## Sb₂InP₃ in P6̄m2
PBEsol results
energy of formation: 0.21 eV/atom